Relaxed structures from a DFT study of an ordered monolayer of the phosphonic acid C12H27O3P (R-PO(OH)2 → RPO3H* + H*, R = dodecyl, H* on a surface anion) on bare RuO2(110)

They can include metastable forms, forms that only their symmetry keeps from distorting, and reference structures, such as a clean host or a free molecule. Many lattices were held, and may come from another functional. Learned potentials proposed many of the starting structures, and made any amorphous part.

A slab (12 C, 27 H, 27 O, 1 P and 12 Ru atoms), relaxed in rev-vdW-DF2 with the first 12 atoms held:
79
Lattice="5.1393 -3.4846 0 3.544 5.2269 0 0 0 48" pbc="T T F"
O 2.57 -1.742 1
O 0 0 1
Ru 3.855 -2.614 2.229
O 4.937 -1.017 2.229
Ru 1.285 -0.871 2.229
O 2.367 0.725 2.229
Ru 4.342 0.871 2.229
O 6.316 1.017 2.229
Ru 1.772 2.613 2.229
O 3.747 2.759 2.229
O 2.57 -1.742 3.457
O 0 0 3.457
O 4.34 0.876 4.144
O 1.777 2.614 4.144
Ru 5.138 -3.482 5.406
Ru 2.573 -1.743 5.404
O 4.543 -1.599 5.376
Ru 5.626 0 5.375
O 1.972 0.141 5.392
O 6.713 1.601 5.395
Ru 3.058 1.743 5.38
O 4.145 3.346 5.409
O 6.896 -0.863 6.624
O 4.356 0.862 6.63
O 5.135 -3.434 7.347
O 2.62 -1.726 7.344
Ru 1.315 -0.833 8.534
O 2.375 0.741 8.514
O 3.784 2.806 8.475
Ru 3.872 -2.587 8.602
Ru 4.346 0.907 8.572
O 6.316 1.022 8.608
Ru 1.807 2.635 8.558
O 4.971 -0.973 8.655
O 2.541 -1.706 9.826
O 0.045 -0.018 9.826
O 2.027 2.569 10.536
O 4.142 1.024 10.57
H 5.607 3.286 10.689
H 3.519 4.661 10.669
P 3.308 2.12 11.338
O 4.185 3.339 11.636
H 0.692 1.004 11.993
H 2.999 0.276 12.812
C 2.656 1.326 12.835
C 1.124 1.383 12.932
H 5.933 -1.05 13.008
H 7.421 1.711 13.132
H 3.136 1.811 13.702
H 3.743 -2.005 14.043
H 1.004 -0.449 14.07
C 0.574 0.571 14.102
C 7.733 2.208 14.072
H 5.351 0.749 14.322
H 0.899 1.021 15.061
C 5.654 1.273 15.249
H 5.176 2.271 15.202
H 7.647 0.438 15.309
C 7.172 1.44 15.267
H 3.341 -0.307 15.576
H 7.471 1.953 16.202
H 3.101 1.255 16.37
H 5.649 -0.464 16.54
C 3.623 0.282 16.47
C 5.133 0.514 16.472
H 4.885 3.967 16.809
H 5.416 1.069 17.387
H 1.081 0.281 17.633
C 1.613 -0.687 17.717
C 3.12 -0.435 17.723
H 3.653 -1.402 17.826
H 2.86 2.945 18.039
H 3.39 0.159 18.618
H 7.726 1.009 18.864
C 3.144 3.544 18.92
H 5.188 2.831 19.04
C 4.651 3.795 18.953
H 2.799 3.006 19.817
H 1.37 -0.855 19.859

A slab (12 C, 27 H, 27 O, 1 P and 12 Ru atoms), relaxed in rev-vdW-DF2 with the first 12 atoms held:
79
Lattice="0.9744 6.9692 0 -5.1393 3.4846 0 0 0 48" pbc="T T F"
O 0 0 1
O -2.569 1.742 1
Ru -1.285 0.871 2.229
O -0.202 2.467 2.229
Ru -3.854 2.613 2.229
O -2.772 4.21 2.229
Ru -0.797 4.356 2.229
Ru -3.367 6.098 2.229
O -1.393 6.244 2.229
O -3.962 7.986 2.229
O 0 0 3.457
O -2.569 1.742 3.457
O -0.793 4.357 4.142
O -3.368 6.103 4.142
Ru -2.567 1.741 5.405
O -0.597 1.886 5.385
Ru -5.136 3.488 5.405
O -3.164 3.625 5.388
Ru -2.082 5.228 5.369
O -0.994 6.829 5.396
Ru -4.65 6.972 5.373
O -3.563 8.574 5.398
O -0.809 4.368 6.615
O -3.359 6.086 6.617
O -2.551 1.751 7.334
O -5.128 3.51 7.356
O -0.206 2.475 8.529
Ru -0.788 4.365 8.539
Ru -3.38 6.13 8.542
O -3.953 8.017 8.493
Ru -1.267 0.862 8.601
Ru -3.838 2.654 8.579
O -2.756 4.253 8.623
O -1.409 6.243 8.605
O -4.166 10.416 9.757
O -2.548 1.774 9.884
O -0.662 4.231 10.592
O -3.541 6.35 10.598
H -1.958 8.305 10.675
H -3.981 9.422 11.106
P -4.513 7.305 11.33
O -3.732 8.654 11.725
H -0.596 1.317 11.808
H -1.808 2.358 12.575
C -0.813 1.901 12.722
C 0.229 3.018 12.885
H -1.019 6.37 12.959
H -3.954 6.095 13.255
H -0.109 3.781 13.603
C -0.83 0.959 13.926
C -1.02 6.938 13.912
H -1.975 7.499 13.934
H -5.014 3.884 13.956
H -2.217 4.442 14.186
H -0.871 1.55 14.862
H -0.007 5.406 15.049
C -0.962 5.965 15.091
C -2.129 4.98 15.151
H -3.076 5.541 15.27
H -3.222 2.415 15.401
H -0.925 6.539 16.037
H -1.052 3.414 16.188
C -2.006 3.969 16.29
C -3.168 2.979 16.354
H -4.121 3.536 16.427
H -3.337 7.446 16.613
H -1.933 4.511 17.253
H -2.115 1.438 17.452
C -2.095 8.967 17.521
C -3.26 7.981 17.581
H -4.209 8.541 17.692
H -4.399 5.429 17.795
H -3.019 2.564 18.472
H -2.187 6.407 18.598
C -3.14 6.958 18.711
C -4.307 5.973 18.751
H -0.122 3.011 18.924
H -4.184 5.225 19.55
H -3.068 7.49 19.677
